{"compound": "single F-for-O substitution in an amorphous InGaZnO4 model obtained by cooling at 270 K ps⁻¹", "system": "oxygen site, nearest neighbors in the defect-free cell: Ga 1.88 Å, In 2.08 Å, Zn 2.28 Å, In 2.36 Å", "method": "HSE06 (relaxed in HSE06)", "remark": "a learned potential made the glass; not checked against measurements; one site in one model; includes a lasting rearrangement of the glass", "transition level below conduction band (+1/-1) [eV]": -0.43}
{"compound": "one Fe atom on free-standing monolayer 1H-WS2 with two neighbouring S vacancies in the upper face", "system": "where it lands from above, in a periodic sheet of 79 atoms", "method": "r2SCAN+rVV10", "highest filled level relative to the vacuum (on the atom's side) [eV]": -4.99, "lowest empty level relative to the vacuum (on the atom's side) [eV]": -4.40}
{"compound": "bare TiN(100) surface", "system": "reaction MoO2Br2 → MoO2Br* + Br* at a full inhibitor layer of acetylacetone (enol) (bound by Hacac → C5H7O2* + ½ H2; 3.4 per nm²), surface cell area 1.78 nm²", "method": "r2SCAN+rVV10", "remark": "not checked against measurements; from a constrained structure, not a true saddle; its electronic state is in doubt", "transition-state energy (relative to the separated reactants) [eV]": -0.27, "shift of the transition-state energy by the inhibitor (inhibited less uninhibited surface, each at its best site) [eV]": 3.93}
{"compound": "clean Ru(0001)", "system": "ordered monolayer of the phosphonic acid C6H7O3P (R-PO(OH)2 → RPO3H* + ½ H2, R = phenyl), 3.17 molecules/nm², 1 per cell", "method": "BEEF-vdW on rev-vdW-DF2 geometries", "remark": "not checked against measurements", "reaction energy per molecule (from the uncoated surface and the gas, negative if favourable) [eV]": -1.72, "work function of the uncoated surface [eV]": 5.23}
{"compound": "amorphous SiO2 with a surface OH density of 4.1 nm⁻²", "system": "etch step (*O)3SiCl + HCl(g) + H2O(g) → (*O)2SiCl2 + *OH + H2O(g) (HCl breaking the Si-O back bond, with H2O as the proton's relay), Si site, reactant r(Si-O) = 1.60, 1.62, 1.64 Å and r(Si-Cl) = 2.04 Å, rupture of the 1.64 Å bond, A_cell = 1.45 nm²", "method": "r2SCAN+rVV10", "remark": "one patch of a glass that a learned potential made; one site of one small amorphous model; the reference surface relaxed to a lower form; the surface is metastable, as it has a lower form; charges from the smooth valence density", "Bader charge of the reacting Si atom at the transition state [e]": 3.11, "Bader charge of the reacting Cl atom at the transition state [e]": -0.72}
{"compound": "monoclinic ZrO2", "space_group": "P21/c", "system": "vacancy of Zr, net spin 1 μB at charge -3 and 0 μB at charge -4", "method": "DD-r2SCAN", "remark": "one charge is never the lowest (negative U); such values missed their lab check", "emission width at 0 K (electron capture at charge -3) [eV]": 0.65}
{"compound": "clean Ta(110)", "system": "ordered monolayer of the carboxylic acid C13H26O2 (R-COOH → RCOO* + ½ H2, R = dodecyl), 5.21 molecules/nm², 2 per cell", "method": "rev-vdW-DF2", "remark": "not checked against measurements", "work function of the uncoated surface [eV]": 5.06}
{"compound": "O interstitial in amorphous In-Ga-Zn-O (In:Ga:Zn = 5:1:3)", "system": "Fermi energy at the conduction band edge, ½O2 reference, site relaxing to an O–O peroxide dimer in the 0 charge state, with Zn at 1.97 Å and In at 2.35 Å on one end, two In at 2.11 and 2.16 Å on the other", "method": "HSE06", "remark": "a learned potential made the glass; not checked against measurements, and a related check on crystals missed; one site in one model", "formation energy (charge 0) [eV]": 1.21, "formation energy (charge -2) [eV]": 0.09}
{"compound": "anatase TiO2:Y (2 Y replacing Ti, 1 O vacancy, 12-formula-unit cell)", "system": "lowest in energy of the arrangements tried, cell shape and volume relaxed, space group P1", "method": "r2SCAN+rVV10", "remark": "not checked against measurements", "shortest lattice constant [Å]": 3.792, "middle lattice constant [Å]": 3.860, "longest lattice constant [Å]": 10.033, "volume per formula unit [Å³]": 36.72, "largest displacement from an ideal site [Å]": 0.70}
{"compound": "diffusion of the Si self-interstitial along the coincidence interface of Si-terminated CoSi2(111) with Ti(0001)", "system": "matched at 7:12 surface cells, rotated by 10.9°, Ti strained by -2.2% and -2.2%", "method": "r2SCAN", "remark": "this method missed its lab check; an idealized interface; may depend on the cell's width; metastable, as the host can rebuild around the defect; the host has moments that may be an artifact; the defect probably lies lower away from the interface; not relaxed in its magnetic state; the defect's lowest form includes an antisite, and might come apart; the interface was relaxed in a higher electronic state", "segregation energy from the same defect in bulk CoSi2 (negative if bound) [eV]": -1.34}
{"compound": "intermediate 1 in the scission of the Ga-As bond of GaAs (cluster model Ga(OH)2(H2O)-AsH2) by H3PO4 in an aqueous medium", "system": "6 further explicit waters, etchant at 1 mol/L, a path on which the metal first binds the new group; at this point: with the bond whole and a new group other than water on the metal", "method": "B3LYP-D4/C-PCM", "Ga-As distance (bond to the leaving group) [Å]": 2.417}
{"compound": "Ir", "space_group": "Fm-3m", "system": "Mn_Ir at the (111) intrinsic stacking fault", "method": "r2SCAN", "remark": "this method missed its lab check", "change in the fault energy per 1% of sites (estimated for a dilute random solution) [mJ/m²]": -17.4}
{"compound": "monoclinic HfO2", "space_group": "P2_1/c", "system": "titanium–oxygen complex (Ti_Hf–O_i), charge +2, C1 symmetry, local vibrational mode: the only one", "method": "HSE06 at r2SCAN's lattice", "remark": "its lab check passed, but had no case like this; may lie within the host's longitudinal optical band", "harmonic wavenumber [cm-1]": 958}
{"compound": "gaseous RuO3F", "system": "name: fluorotrioxoruthenium", "method": "ωB97X-D3(BJ)", "zero-point energy [eV]": 0.314, "lowest harmonic wavenumber [cm-1]": 195, "highest harmonic wavenumber [cm-1]": 1056}
{"compound": "Si(001)-2×1 surface without adsorbates", "system": "band of the Ge-H stretch of GeH bonded to three Si (one mode per cell) at the reacting site after the step GeH4(g) → GeH3* + H* (at neighbouring atoms of two dimers in one row (bare Ge and bare Ge)), 2.4 nm² surface cell", "method": "PBEsol", "remark": "not checked against measurements; the product may have lower forms", "infrared intensity (per cell, field normal to the surface) [km/mol]": 14}
{"compound": "wurtzite CoO(0001) with 5.7 bridging OH per nm² (a model of native cobalt oxide)", "system": "tetrakis(dimethylamido)hafnium adsorbed on a full inhibitor layer of aniline (bound by aniline + OH* → C6H6N* + H2O; 3.6 per nm²), surface cell area 1.40 nm²", "method": "transition-state theory on rev-vdW-DF2//r2SCAN+rVV10", "remark": "not checked against measurements; this method nearly closes the oxide's gap; with estimated vibrations", "log10 of the rate constant of molecular desorption in s⁻¹ (150 °C)": 12.7}
{"compound": "Al", "space_group": "Fm-3m", "system": "interstitial fluorine atom (F_i), energetically favored site, fluorine surrounded by 4 Al, supplied by HF decomposition giving off H2", "method": "PBEsol on rescaled r2SCAN geometries", "remark": "not checked against measurements", "solution energy (without zero-point energy) [eV]": 0.68, "solution energy (with zero-point energy from r2SCAN) [eV]": 0.61}
{"compound": "polar orthorhombic (Pca21) Hf0.5Zr0.5O2 with Y on 6.25% of the cation sites and compensating vacancies on 1.56% of the O sites", "system": "(111) film, +3% epitaxial strain, one Hf15Zr15Y2O63 SQS supercell", "method": "r2SCAN+rVV10", "mean Born effective charge of Y [e]": 3.95, "mean Born effective charge of Hf [e]": 5.21, "mean Born effective charge of Zr [e]": 5.29, "mean Born effective charge of O [e]": -2.63}
{"compound": "isolated In atom dissolved in a-SiOC (9% C, no H)", "system": "charge +3 e, most stable site in each amorphous cell, cell-averaged", "method": "r2SCAN", "remark": "the glass is a bond-switching model", "Bader charge of In [e]": 1.68, "net spin moment [μB]": 0}
{"compound": "Si(CH3)2* → SiCH3* + CH3* on Al-terminated θ-CuAl2(001)", "method": "RPBE//rev-vdW-DF2", "activation barrier from the adsorbed reactant [eV]": 1.01}
{"compound": "bixbyite In2O3", "space_group": "Ia-3", "system": "W on In's site, C2-symmetric In site, charge +3, no free-carrier scattering, 1e20 defects/cm³", "method": "r2SCAN + T-matrix and Boltzmann transport", "remark": "this method missed its lab check on dopants that give free carriers; the defect's scattering is probably a little low", "lattice thermal conductivity at 200 K [W/(m K)]": 16.5, "lattice thermal conductivity at 400 K [W/(m K)]": 8.15, "lattice thermal conductivity at 600 K [W/(m K)]": 5.68}
{"compound": "Mo(NH3)F5* → Mo(NH2)(HF)F4* on the Mo/N-terminated β-Mo2N(001) surface", "method": "harmonic transition-state theory on r2SCAN+rVV10//rev-vdW-DF2", "remark": "the same calculation in rev-vdW-DF2 missed its lab check on barriers; may include the slab's own magnetism; a reactant or product has no intact minimum; further bonds break past the saddle", "log10 of the forward rate constant in s⁻¹ (200 °C)": 10.4, "log10 of the forward rate constant in s⁻¹ (300 °C)": 10.9, "log10 of the forward rate constant in s⁻¹ (400 °C)": 11.3}
{"compound": "a-Si3N4 with 4.3 NH2/nm² and 4.3 NH/nm²", "system": "MoOF4 adsorbed on a full inhibitor layer of acetylacetone (enol) (bound by Hacac + NH2* → C5H7O2* + NH3; 3.4 per nm²), surface cell area 1.16 nm²", "method": "r2SCAN+rVV10", "remark": "one patch of a glass that a learned potential made; the slab has a lower form", "shortest distance from the molecule's Mo to an inhibitor's O [Å]": 2.21, "height of the precursor's Mo above the undisturbed layer's top heavy atom [Å]": 1.2, "net Bader charge of the adsorbed molecule [e]": -0.14}
{"compound": "reaction Mo((CH3)3CN)2(CH3NCH2)(N(CH3)2)* → Mo((CH3)3CN)2(N(CH3)2)* + CH3NCH2* on Mo(110)", "method": "r2SCAN+rVV10//rev-vdW-DF2", "remark": "this method puts whole depositions too far uphill", "reaction energy (each species adsorbed separately) [eV]": -1.10}